Relaxed structures from a DFT study of these cases:
- tetrakis(dimethylamido)hafnium adsorbed on a full inhibitor layer of (dimethylamino)trimethylsilane (bound by SiMe3(NMe2) → SiC3H9* + C2H6N*; 1.1 per nm²) on Ru(0001), with a quarter layer of O in hcp hollows (2×2)
- the reaction O-[C3H9Si]* + Hf(NMe2)4 → O-Hf(NMe2)3* + [C3H9Si]NMe2 (Hf(NMe2)4 = tetrakis(dimethylamido)hafnium) at a full inhibitor layer of (dimethylamino)trimethylsilane (bound by SiMe3(NMe2) → SiC3H9* + C2H6N*; 1.1 per nm²) on Ru(0001), with a quarter layer of O in hcp hollows (2×2)
- the reaction Hf(NMe2)4 → C8H23HfN4* + H* (by C-H scission, on the surface's metal atoms; Hf(NMe2)4 = tetrakis(dimethylamido)hafnium) at a full inhibitor layer of (dimethylamino)trimethylsilane (bound by SiMe3(NMe2) → SiC3H9* + C2H6N*; 1.1 per nm²) on Ru(0001), with a quarter layer of O in hcp hollows (2×2)
- tetrakis(dimethylamido)hafnium adsorbed on a full inhibitor layer of (dimethylamino)trimethylsilane (bound by SiMe3(NMe2) → SiC3H9* + C2H6N*; 1.1 per nm²), less one molecule per cell, on Ru(0001), with a quarter layer of O in hcp hollows (2×2)
- the reaction Hf(NMe2)4 → C8H23HfN4* + H* (by C-H scission, on the surface's metal atoms; Hf(NMe2)4 = tetrakis(dimethylamido)hafnium) at a full inhibitor layer of (dimethylamino)trimethylsilane (bound by SiMe3(NMe2) → SiC3H9* + C2H6N*; 1.1 per nm²), less one molecule per cell, on Ru(0001), with a quarter layer of O in hcp hollows (2×2)

They can include metastable forms and reference structures, such as a clean host or a free molecule. Learned potentials proposed many of the starting structures, and made any amorphous part.

A slab (C18H54HfN6O7Ru112Si2), relaxed in r2SCAN+rVV10 with the first 56 atoms held:
200
Lattice="14.2712 0 0 -7.1356 12.3592 0 0 0 30" pbc="T T F"
Ru 4.077 0.589 6
Ru 11.213 0.589 6
Ru -0.51 1.471 6
Ru 6.626 1.471 6
Ru 2.039 2.354 6
Ru 9.174 2.354 6
Ru 4.587 3.237 6
Ru 11.723 3.237 6
Ru 0 4.12 6
Ru 7.136 4.12 6
Ru 2.548 5.003 6
Ru 9.684 5.003 6
Ru -2.039 5.885 6
Ru 5.097 5.885 6
Ru 0.51 6.768 6
Ru 7.645 6.768 6
Ru -4.078 7.651 6
Ru 3.058 7.651 6
Ru -1.529 8.534 6
Ru 5.607 8.534 6
Ru 1.019 9.417 6
Ru 8.155 9.417 6
Ru -3.568 10.299 6
Ru 3.568 10.299 6
Ru -1.019 11.182 6
Ru 6.116 11.182 6
Ru -5.606 12.065 6
Ru 1.529 12.065 6
Ru 5.606 0.294 8.126
Ru 12.742 0.294 8.126
Ru 1.019 1.177 8.126
Ru 8.155 1.177 8.126
Ru 3.568 2.06 8.126
Ru 10.703 2.06 8.126
Ru -1.019 2.943 8.126
Ru 6.116 2.943 8.126
Ru 1.529 3.826 8.126
Ru 8.665 3.826 8.126
Ru 4.078 4.708 8.126
Ru 11.213 4.708 8.126
Ru -0.51 5.591 8.126
Ru 6.626 5.591 8.126
Ru 2.039 6.474 8.126
Ru 9.174 6.474 8.126
Ru -2.549 7.357 8.126
Ru 4.587 7.357 8.126
Ru 0 8.239 8.126
Ru 7.136 8.239 8.126
Ru -4.587 9.122 8.126
Ru 2.548 9.122 8.126
Ru -2.039 10.005 8.126
Ru 5.097 10.005 8.126
Ru 0.51 10.888 8.126
Ru 7.645 10.888 8.126
Ru -4.077 11.771 8.126
Ru 3.058 11.771 8.126
Ru 4.077 0.596 10.218
Ru 11.221 0.611 10.244
Ru 9.183 2.355 10.229
Ru -0.006 4.113 10.228
Ru 5.092 5.892 10.224
Ru -4.083 7.644 10.227
Ru 1.022 9.411 10.217
Ru 3.563 10.268 10.242
Ru 6.646 1.44 10.27
Ru -0.529 1.479 10.262
Ru 2.051 2.36 10.266
Ru 4.554 3.242 10.275
Ru 11.729 3.209 10.262
Ru 7.166 4.157 10.269
Ru 2.557 4.97 10.258
Ru 9.659 4.992 10.267
Ru -2.017 5.904 10.253
Ru 0.481 6.771 10.261
Ru 7.63 6.758 10.264
Ru 3.078 7.666 10.279
Ru -1.525 8.499 10.27
Ru 5.587 8.526 10.265
Ru 8.172 9.413 10.252
Ru -3.611 10.307 10.265
Ru -0.998 11.203 10.274
Ru 6.111 11.18 10.257
Ru -5.591 12.065 10.254
Ru 1.51 12.063 10.279
Ru 12.721 0.302 12.333
Ru 0.979 1.166 12.277
Ru -1.082 2.883 12.35
Ru 6.11 2.938 12.26
Ru 11.225 4.703 12.264
Ru 2.025 6.455 12.261
Ru 9.161 6.475 12.315
Ru 7.108 8.283 12.28
Ru -2.021 9.999 12.26
Ru 5.068 9.991 12.336
Ru 7.646 10.884 12.278
Ru 3.121 11.755 12.276
Ru 5.708 0.282 12.355
Ru 8.113 1.095 12.365
Ru 3.528 2.138 12.372
Ru 10.779 2.072 12.367
Ru 1.612 3.797 12.356
Ru 3.999 4.647 12.363
Ru -0.54 5.653 12.359
Ru -2.443 7.321 12.365
Ru 4.549 7.445 12.376
Ru -0.055 8.158 12.362
Ru 2.614 9.077 12.364
Ru -4.606 9.21 12.434
Ru 0.486 10.97 12.368
Ru -4.123 11.719 12.418
Ru 8.638 3.926 12.461
Ru 6.713 5.586 12.459
O 4.13 0.651 13.527
O 9.193 2.29 13.53
O 5.008 5.892 13.529
O -4.015 7.612 13.542
O 0.999 9.399 13.499
O 0.01 4.103 13.732
O 4.562 11.464 13.896
N 7.587 4.657 14.136
N -4.341 10.471 14.083
H 6.389 2.823 14.2
H -2.225 10.058 14.283
H 7.876 10.909 14.452
H 8.856 6.25 14.742
C 6.744 3.685 14.824
C -3.147 10.242 14.882
C -5.456 10.696 14.993
C 8.231 5.468 15.174
H 5.862 4.165 15.259
Si 0.081 4.115 15.416
H 1.174 6.319 15.4
H 2.055 10.382 15.412
H 7.157 0.339 15.454
H 9.904 1.08 15.514
H -0.153 1.666 15.475
H 2.37 5.026 15.545
H -1.047 8.191 15.537
H -3.263 9.354 15.513
H -2.914 11.12 15.498
Si 4.276 11.47 15.543
H 1.549 2.14 15.561
H 7.318 3.173 15.605
H 11.897 3.933 15.572
H -1.854 5.619 15.645
H 3.327 9.187 15.623
H -5.634 9.81 15.614
H -0.246 9.762 15.644
H -5.255 11.56 15.642
H 4.847 1.407 15.665
H 11.581 1.566 15.731
H 8.861 4.829 15.806
H 7.464 5.941 15.8
C 0.544 2.383 15.921
C 1.383 5.357 15.88
C 2.993 10.183 15.931
C 10.837 0.816 16.017
C -1.62 4.607 15.988
H 6.231 10.071 16.128
C -0.464 8.85 16.204
H 6.633 11.793 16.291
H 0.495 8.347 16.394
C 5.852 11.046 16.445
C 7.145 0.31 16.558
C 4.951 1.286 16.753
H 7.639 1.225 16.923
H 0.643 11.824 16.861
H 0.526 2.252 17.007
H 1.424 5.523 16.96
H 2.792 10.154 17.007
N 5.805 0.168 17.088
H 10.681 0.888 17.098
H -1.706 4.586 17.078
H 3.951 1.134 17.167
H 5.347 2.231 17.16
N -1.171 9.149 17.427
H 5.653 10.992 17.519
H -2.224 7.317 17.573
H -4.238 9.268 17.891
H -5.473 10.512 18.14
C -1.542 7.955 18.157
Hf -1.602 10.929 18.303
H -0.666 7.342 18.42
C -4.597 10.024 18.595
N -3.552 10.976 18.897
H -2.058 8.208 19.093
H 2.291 0.206 19.433
H -4.951 9.503 19.498
H 6.597 0.974 19.81
C -4.001 11.983 19.835
N -0.368 11.242 19.905
H 3.94 0.329 20.065
H 0.075 9.219 20.258
C 7.076 0.2 20.418
H 8.16 0.397 20.409
H 1.399 10.33 20.632
C 0.305 10.209 20.661
H -4.332 11.541 20.788
H 6.734 0.328 21.457
H 0.007 10.216 21.721

A slab (C18H54HfN6O7Ru112Si2), relaxed in r2SCAN+rVV10 with the first 56 atoms held:
200
Lattice="14.2712 0 0 -7.1356 12.3592 0 0 0 30" pbc="T T F"
Ru 4.077 0.589 6
Ru 11.213 0.589 6
Ru -0.51 1.471 6
Ru 6.626 1.471 6
Ru 2.039 2.354 6
Ru 9.174 2.354 6
Ru 4.587 3.237 6
Ru 11.723 3.237 6
Ru 0 4.12 6
Ru 7.136 4.12 6
Ru 2.548 5.003 6
Ru 9.684 5.003 6
Ru -2.039 5.885 6
Ru 5.097 5.885 6
Ru 0.51 6.768 6
Ru 7.645 6.768 6
Ru -4.078 7.651 6
Ru 3.058 7.651 6
Ru -1.529 8.534 6
Ru 5.607 8.534 6
Ru 1.019 9.417 6
Ru 8.155 9.417 6
Ru -3.568 10.299 6
Ru 3.568 10.299 6
Ru -1.019 11.182 6
Ru 6.116 11.182 6
Ru -5.606 12.065 6
Ru 1.529 12.065 6
Ru 5.606 0.294 8.126
Ru 12.742 0.294 8.126
Ru 1.019 1.177 8.126
Ru 8.155 1.177 8.126
Ru 3.568 2.06 8.126
Ru 10.703 2.06 8.126
Ru -1.019 2.943 8.126
Ru 6.116 2.943 8.126
Ru 1.529 3.826 8.126
Ru 8.665 3.826 8.126
Ru 4.078 4.708 8.126
Ru 11.213 4.708 8.126
Ru -0.51 5.591 8.126
Ru 6.626 5.591 8.126
Ru 2.039 6.474 8.126
Ru 9.174 6.474 8.126
Ru -2.549 7.357 8.126
Ru 4.587 7.357 8.126
Ru 0 8.239 8.126
Ru 7.136 8.239 8.126
Ru -4.587 9.122 8.126
Ru 2.548 9.122 8.126
Ru -2.039 10.005 8.126
Ru 5.097 10.005 8.126
Ru 0.51 10.888 8.126
Ru 7.645 10.888 8.126
Ru -4.077 11.771 8.126
Ru 3.058 11.771 8.126
Ru 4.078 0.597 10.217
Ru 11.221 0.611 10.244
Ru 9.182 2.356 10.229
Ru -0.007 4.114 10.229
Ru 5.092 5.893 10.225
Ru -4.083 7.645 10.227
Ru 1.02 9.411 10.218
Ru 3.563 10.268 10.243
Ru 6.646 1.441 10.267
Ru -0.529 1.479 10.262
Ru 2.051 2.361 10.265
Ru 4.556 3.242 10.274
Ru 11.728 3.209 10.263
Ru 7.165 4.158 10.269
Ru 2.557 4.97 10.257
Ru 9.659 4.992 10.268
Ru -2.016 5.904 10.255
Ru 0.481 6.772 10.262
Ru 7.629 6.758 10.265
Ru 3.077 7.667 10.279
Ru -1.526 8.499 10.27
Ru 5.587 8.526 10.264
Ru 8.172 9.413 10.252
Ru -3.612 10.307 10.264
Ru -0.999 11.204 10.272
Ru 6.111 11.179 10.257
Ru -5.592 12.065 10.253
Ru 1.511 12.063 10.277
Ru 12.721 0.301 12.333
Ru 0.98 1.165 12.277
Ru -1.083 2.883 12.349
Ru 6.111 2.939 12.258
Ru 11.226 4.704 12.265
Ru 2.026 6.455 12.262
Ru 9.161 6.475 12.316
Ru 7.109 8.284 12.28
Ru -2.022 10.001 12.259
Ru 5.068 9.991 12.336
Ru 7.645 10.884 12.278
Ru 3.12 11.755 12.275
Ru 5.704 0.285 12.352
Ru 8.114 1.096 12.36
Ru 3.528 2.14 12.371
Ru 10.778 2.073 12.367
Ru 1.612 3.797 12.353
Ru 4 4.648 12.361
Ru -0.539 5.654 12.361
Ru -2.445 7.321 12.366
Ru 4.548 7.446 12.375
Ru -0.055 8.159 12.364
Ru 2.608 9.077 12.366
Ru -4.607 9.211 12.435
Ru 0.486 10.971 12.365
Ru -4.122 11.721 12.418
Ru 8.638 3.926 12.462
Ru 6.712 5.586 12.46
O 4.126 0.656 13.531
O 9.19 2.289 13.53
O 5.006 5.894 13.53
O -4.016 7.612 13.542
O 0.988 9.403 13.506
O 0.017 4.098 13.732
O 4.564 11.457 13.897
N 7.585 4.657 14.139
N -4.326 10.473 14.082
H 6.394 2.821 14.211
H -2.224 9.956 14.274
H 7.892 10.888 14.475
H 8.861 6.249 14.738
C 6.741 3.689 14.83
C -3.121 10.255 14.868
C -5.426 10.72 15.005
H 6.615 0.05 15.067
C 8.233 5.472 15.173
H 5.855 4.171 15.256
H 2.109 10.275 15.329
H -0.151 1.627 15.439
Si 0.132 4.074 15.413
H 1.321 6.237 15.388
H -2.833 11.163 15.412
H 9.921 1.064 15.489
H 1.562 2.067 15.489
H 2.455 4.889 15.524
H -1.127 8.142 15.467
Si 4.281 11.447 15.544
H 7.313 3.189 15.621
H 11.957 3.921 15.607
H -3.263 9.429 15.572
H -5.229 11.617 15.608
H -1.778 5.601 15.709
H 3.399 9.14 15.703
H -5.573 9.858 15.669
H 11.591 1.537 15.782
H 8.86 4.833 15.808
H 7.469 5.953 15.797
H 4.569 1.222 15.916
C 0.571 2.324 15.878
C 1.486 5.266 15.866
C 3.014 10.14 15.925
C 10.832 0.787 16.024
C -1.548 4.581 16.027
C 6.951 0.05 16.12
H 0.095 9.244 16.107
H 6.244 10.057 16.121
H 0.496 11.557 16.241
H 7.556 0.96 16.266
H 6.636 11.78 16.3
C -0.61 8.457 16.392
C 5.859 11.027 16.445
H -0.019 7.595 16.736
C 4.968 1.121 16.938
H 1.543 5.428 16.947
H -3.082 7.568 16.86
H 0.576 2.177 16.962
H 2.736 10.171 16.984
H 10.632 0.842 17.099
H -1.621 4.537 17.117
N -1.285 12.339 17.056
H 5.492 2.06 17.177
N -1.533 8.906 17.414
H 5.655 10.962 17.518
H 4.125 1.031 17.627
C -2.494 7.878 17.742
H -3.968 10.855 17.817
H -2.002 6.968 18.12
Hf -1.329 10.732 18.318
H -3.191 8.224 18.509
C -4.128 10.975 18.9
H 2.287 11.728 18.931
H -4.672 11.922 19.038
H 7.979 0.391 19.056
H 2.073 9.309 19.232
H -4.795 10.158 19.214
N 0.47 10.694 19.27
C 1.323 11.851 19.451
H 0.476 8.614 19.557
N -2.864 10.957 19.611
C 1.112 9.484 19.742
H 1.551 12.027 20.512
H 1.322 9.529 20.821
C -3.021 11.096 21.038
H -3.512 12.044 21.302
H -3.634 10.286 21.459
H -2.046 11.072 21.526

A slab (C18H54HfN6O7Ru112Si2), relaxed in r2SCAN+rVV10 with the first 56 atoms held:
200
Lattice="14.2712 0 0 -7.1356 12.3592 0 0 0 30" pbc="T T F"
Ru 4.077 0.589 6
Ru 11.213 0.589 6
Ru -0.51 1.471 6
Ru 6.626 1.471 6
Ru 2.039 2.354 6
Ru 9.174 2.354 6
Ru 4.587 3.237 6
Ru 11.723 3.237 6
Ru 0 4.12 6
Ru 7.136 4.12 6
Ru 2.548 5.003 6
Ru 9.684 5.003 6
Ru -2.039 5.885 6
Ru 5.097 5.885 6
Ru 0.51 6.768 6
Ru 7.645 6.768 6
Ru -4.078 7.651 6
Ru 3.058 7.651 6
Ru -1.529 8.534 6
Ru 5.607 8.534 6
Ru 1.019 9.417 6
Ru 8.155 9.417 6
Ru -3.568 10.299 6
Ru 3.568 10.299 6
Ru -1.019 11.182 6
Ru 6.116 11.182 6
Ru -5.606 12.065 6
Ru 1.529 12.065 6
Ru 5.606 0.294 8.126
Ru 12.742 0.294 8.126
Ru 1.019 1.177 8.126
Ru 8.155 1.177 8.126
Ru 3.568 2.06 8.126
Ru 10.703 2.06 8.126
Ru -1.019 2.943 8.126
Ru 6.116 2.943 8.126
Ru 1.529 3.826 8.126
Ru 8.665 3.826 8.126
Ru 4.078 4.708 8.126
Ru 11.213 4.708 8.126
Ru -0.51 5.591 8.126
Ru 6.626 5.591 8.126
Ru 2.039 6.474 8.126
Ru 9.174 6.474 8.126
Ru -2.549 7.357 8.126
Ru 4.587 7.357 8.126
Ru 0 8.239 8.126
Ru 7.136 8.239 8.126
Ru -4.587 9.122 8.126
Ru 2.548 9.122 8.126
Ru -2.039 10.005 8.126
Ru 5.097 10.005 8.126
Ru 0.51 10.888 8.126
Ru 7.645 10.888 8.126
Ru -4.077 11.771 8.126
Ru 3.058 11.771 8.126
Ru 4.079 0.597 10.216
Ru 11.224 0.607 10.212
Ru -0.518 1.471 10.232
Ru 9.186 2.36 10.229
Ru -2.028 5.899 10.249
Ru 5.081 5.89 10.241
Ru -4.083 7.651 10.229
Ru 1.024 9.407 10.225
Ru 6.638 1.439 10.26
Ru 2.049 2.352 10.257
Ru 4.558 3.237 10.259
Ru 11.716 3.222 10.25
Ru 0.004 4.123 10.253
Ru 7.169 4.158 10.265
Ru 2.545 4.992 10.276
Ru 9.671 4.991 10.258
Ru 7.621 6.749 10.27
Ru 0.511 6.775 10.278
Ru 3.068 7.629 10.312
Ru -1.52 8.506 10.252
Ru 5.569 8.508 10.261
Ru 8.176 9.417 10.253
Ru -3.611 10.305 10.268
Ru 3.554 10.272 10.254
Ru -0.997 11.206 10.27
Ru 6.117 11.186 10.261
Ru -5.59 12.066 10.256
Ru 1.516 12.058 10.28
Ru 6.115 2.939 12.247
Ru 12.746 0.334 12.312
Ru 8.096 1.098 12.347
Ru 0.958 1.178 12.27
Ru 3.55 2.128 12.341
Ru -1.027 2.949 12.268
Ru 1.556 3.777 12.31
Ru 4.031 4.633 12.322
Ru 11.246 4.681 12.263
Ru -0.549 5.614 12.33
Ru 9.176 6.474 12.305
Ru -2.471 7.357 12.319
Ru -0.054 8.201 12.337
Ru 7.114 8.275 12.291
Ru 2.588 9.117 12.344
Ru -2.019 10.008 12.253
Ru 5.067 10.012 12.264
Ru 7.644 10.92 12.268
Ru 3.104 11.795 12.276
Ru 5.703 0.286 12.357
Ru 10.777 2.044 12.386
Ru 8.659 3.922 12.438
Ru 2.029 6.413 12.403
Ru -4.606 9.23 12.444
Ru 0.484 10.98 12.373
Ru -4.117 11.728 12.428
Ru 6.711 5.545 12.489
Ru 4.567 7.465 12.57
O 4.135 0.657 13.533
O 9.142 2.306 13.515
O -4.025 7.625 13.538
O 1.002 9.421 13.522
O 4.973 5.739 13.708
O 11.323 0.559 13.894
H 6.894 8.929 14.049
N 7.708 4.653 14.131
H -1.389 5.75 14.09
N -4.317 10.487 14.109
H 6.379 2.925 14.215
H -2.217 9.971 14.286
H 4.981 10.249 14.336
H 1.587 3.135 14.375
H 7.924 10.979 14.515
N 4.97 8.118 14.62
H 4.043 3.174 14.682
O 2.136 6.124 14.653
H 9.049 6.204 14.706
H 6.853 7.164 14.653
C 6.412 8.147 14.75
H 3.4 9.518 14.784
H -0.121 3.152 14.871
C 6.918 3.667 14.851
C 4.474 9.438 14.939
C -3.109 10.248 14.893
C -0.796 6.063 14.994
H -0.817 7.155 15.034
C -5.4 10.777 15.043
C 0.876 3.511 15.141
C 8.448 5.41 15.149
H 12.052 3.257 15.252
Si 0.89 5.364 15.441
Si 11.384 0.876 15.539
H 7.564 3.047 15.486
H 6.158 4.163 15.458
H 1.752 8.389 15.51
H -2.828 11.148 15.451
H 10.337 3.094 15.601
H -3.257 9.404 15.576
H -5.168 11.676 15.629
H 13.829 0.733 15.689
H 9.119 4.736 15.692
H 6.737 8.574 15.704
H -5.559 9.934 15.728
C 3.978 3.028 15.765
H -1.477 5.686 15.77
Hf 4.054 6.275 15.789
H 8.985 0.558 15.856
C 11.325 2.711 15.858
H 7.743 5.846 15.864
H 3.144 2.336 15.951
H 4.698 9.709 15.981
H 2.676 11.375 16.014
H 6 11.509 16.043
H 4.887 2.486 16.084
H 1.184 2.985 16.051
C 13.005 0.222 16.196
C 9.875 0.075 16.27
N 3.819 4.284 16.458
C 1.949 8.471 16.578
H 2.226 9.513 16.8
H 11.526 2.925 16.913
N 2.977 7.55 17.021
H 0.997 8.302 17.105
N 5.668 6.396 17.18
H 13.094 0.422 17.268
C 0.721 5.522 17.305
H 9.841 0.165 17.359
H 5.529 8.491 17.428
H 6.139 4.357 17.473
H -0.03 4.771 17.58
H 0.317 6.491 17.597
H 7.176 7.834 17.617
C 6.103 7.638 17.792
C 3.613 3.979 17.862
H 1.61 5.333 17.893
C 6.335 5.333 17.909
H 7.428 5.48 17.932
H 2.667 3.436 18.017
H 4.41 3.333 18.26
H 3.586 4.882 18.474
C 3.102 7.672 18.459
H 3.388 8.693 18.76
H 3.846 6.983 18.855
H 5.98 7.612 18.886
H 6.014 5.303 18.964
H 2.142 7.458 18.954

A slab (C18H54HfN6O7Ru112Si2), relaxed in r2SCAN+rVV10 with the first 56 atoms held:
200
Lattice="14.2712 0 0 -7.1356 12.3592 0 0 0 30" pbc="T T F"
Ru 4.077 0.589 6
Ru 11.213 0.589 6
Ru -0.51 1.471 6
Ru 6.626 1.471 6
Ru 2.039 2.354 6
Ru 9.174 2.354 6
Ru 4.587 3.237 6
Ru 11.723 3.237 6
Ru 0 4.12 6
Ru 7.136 4.12 6
Ru 2.548 5.003 6
Ru 9.684 5.003 6
Ru -2.039 5.885 6
Ru 5.097 5.885 6
Ru 0.51 6.768 6
Ru 7.645 6.768 6
Ru -4.078 7.651 6
Ru 3.058 7.651 6
Ru -1.529 8.534 6
Ru 5.607 8.534 6
Ru 1.019 9.417 6
Ru 8.155 9.417 6
Ru -3.568 10.299 6
Ru 3.568 10.299 6
Ru -1.019 11.182 6
Ru 6.116 11.182 6
Ru -5.606 12.065 6
Ru 1.529 12.065 6
Ru 5.606 0.294 8.126
Ru 12.742 0.294 8.126
Ru 1.019 1.177 8.126
Ru 8.155 1.177 8.126
Ru 3.568 2.06 8.126
Ru 10.703 2.06 8.126
Ru -1.019 2.943 8.126
Ru 6.116 2.943 8.126
Ru 1.529 3.826 8.126
Ru 8.665 3.826 8.126
Ru 4.078 4.708 8.126
Ru 11.213 4.708 8.126
Ru -0.51 5.591 8.126
Ru 6.626 5.591 8.126
Ru 2.039 6.474 8.126
Ru 9.174 6.474 8.126
Ru -2.549 7.357 8.126
Ru 4.587 7.357 8.126
Ru 0 8.239 8.126
Ru 7.136 8.239 8.126
Ru -4.587 9.122 8.126
Ru 2.548 9.122 8.126
Ru -2.039 10.005 8.126
Ru 5.097 10.005 8.126
Ru 0.51 10.888 8.126
Ru 7.645 10.888 8.126
Ru -4.077 11.771 8.126
Ru 3.058 11.771 8.126
Ru 4.077 0.592 10.22
Ru 11.223 0.609 10.242
Ru 2.055 2.353 10.242
Ru 9.18 2.357 10.227
Ru 5.085 5.895 10.218
Ru -4.077 7.645 10.231
Ru 1.016 9.413 10.211
Ru 8.174 9.418 10.249
Ru 3.565 10.274 10.24
Ru 6.644 1.437 10.264
Ru -0.516 1.472 10.251
Ru 4.547 3.243 10.276
Ru 11.723 3.235 10.264
Ru 0.01 4.111 10.253
Ru 7.166 4.157 10.261
Ru 2.55 4.973 10.264
Ru 9.685 4.989 10.283
Ru -2.03 5.891 10.284
Ru 0.485 6.782 10.251
Ru 7.63 6.761 10.264
Ru 3.079 7.675 10.268
Ru -1.532 8.503 10.273
Ru 5.591 8.528 10.257
Ru -3.613 10.312 10.27
Ru -1.001 11.205 10.272
Ru 6.11 11.182 10.251
Ru -5.595 12.074 10.258
Ru 1.508 12.067 10.276
Ru 12.713 0.31 12.332
Ru 0.956 1.194 12.287
Ru 10.755 2.056 12.337
Ru -1.05 2.867 12.279
Ru 6.117 2.936 12.251
Ru -0.482 5.586 12.344
Ru 2.041 6.483 12.259
Ru 9.148 6.476 12.316
Ru -0.065 8.192 12.34
Ru 7.112 8.289 12.271
Ru 2.609 9.101 12.349
Ru -2.023 10.008 12.264
Ru 5.074 9.997 12.328
Ru 7.645 10.897 12.277
Ru 3.114 11.76 12.272
Ru 5.693 0.289 12.353
Ru 8.106 1.092 12.36
Ru 3.543 2.125 12.368
Ru 1.516 3.86 12.419
Ru 8.612 3.937 12.441
Ru 4.039 4.672 12.363
Ru 11.237 4.694 12.377
Ru 6.681 5.581 12.417
Ru -2.442 7.354 12.362
Ru 4.559 7.466 12.36
Ru -4.6 9.215 12.422
Ru 0.485 10.969 12.371
Ru -4.133 11.725 12.445
O 9.18 2.306 13.506
H 3.056 3.513 13.487
O 5.03 5.953 13.55
O -4.034 7.614 13.526
O 1.012 9.408 13.517
O 4.14 0.624 13.552
O 4.547 11.469 13.884
N 7.513 4.681 14.104
N -4.365 10.436 14.1
H 6.495 2.747 14.161
H -0.352 5.227 14.189
H 2.514 6.606 14.153
C 0.624 4.576 14.285
O 11.013 4.66 14.345
H -2.235 10.172 14.333
H 7.834 10.821 14.451
H 0.231 3.623 14.642
C 6.705 3.669 14.772
H 8.839 6.193 14.784
H 0.911 7.163 14.81
C -3.178 10.216 14.92
C 1.775 6.523 15.029
C -5.523 10.504 14.985
H 2.34 1.155 15.055
H 5.755 4.072 15.131
C 7.942 5.663 15.106
H -1.432 2.545 15.205
N 1.427 5.168 15.281
H 7.138 6.387 15.285
H 8.547 9.519 15.428
H 9.11 0.063 15.465
H 10.332 1.324 15.544
H -2.121 6.984 15.534
H 4.232 8.939 15.523
H -3.254 9.272 15.47
H 2.577 9.56 15.461
Si 4.217 11.41 15.52
H 7.267 3.236 15.61
H -3.04 11.053 15.615
H 4.8 1.475 15.715
H 2.346 6.973 15.847
H -5.361 11.234 15.784
C 10.067 0.335 15.921
Si 11.58 4.613 15.863
H 4.53 5.633 15.9
C 3.561 9.711 15.914
H 13.513 0.177 15.977
H 1.129 2.042 15.994
H 8.168 5.153 16.043
C 2.111 1.546 16.058
C -1.659 3.059 16.147
H -0.699 6.145 16.167
C -1.784 6.221 16.243
H 6.446 10.821 16.422
C 5.818 11.714 16.432
N 3.128 2.459 16.545
H 1.979 0.696 16.745
C 4.425 1.837 16.681
H -0.722 3.275 16.67
H 12.052 2.351 16.763
C 4.696 5.957 16.937
H 4.72 7.057 16.913
H 9.921 0.405 17.004
H 9.534 3.667 16.968
Hf 2.304 4.236 16.975
H 3.465 9.572 16.996
H 5.14 2.549 17.098
C 10.247 4.468 17.181
H 5.694 5.606 17.237
H -2.019 6.57 17.253
H 4.377 0.973 17.362
H 9.703 5.396 17.364
H 5.629 11.976 17.477
N 3.66 5.462 17.822
H 10.758 4.205 18.114
N 0.96 3.847 18.435
H 0.423 5.885 18.375
H -0.921 4.787 18.704
H 1.251 1.798 18.761
H -0.43 2.337 18.939
C 0.149 4.958 18.892
C 0.621 2.616 19.112
C 3.8 5.962 19.171
H 3.754 7.061 19.198
H 4.764 5.667 19.61
H 3.005 5.57 19.806
H 0.276 5.131 19.971
H 0.76 2.709 20.199
